Computed values

When Ca3Pd6In2 [Im-3m, #229] is calculated with r2SCAN, the bulk modulus is 74 GPa. When C12H12AgN3O5 [P-1, #2] is calculated with r2SCAN+rVV10, the bulk modulus is 18 GPa. We ran r2SCAN on Co2C [Pnnm, #58] and found that its bulk modulus is 246 GPa. We ran r2SCAN on Y5AgS8 [I-4, #82] and found that its bulk modulus is 67 GPa.